Computed values

According to r2SCAN, CsCl-type YMg has a strongest Raman line efficiency of 0 ×10⁻⁹ per cm per sr and a total Raman efficiency of 0 ×10⁻⁹ per cm per sr.

According to r2SCAN, RbNa2AuO2 (Pnnm) has a calculated band gap of 2.59 eV.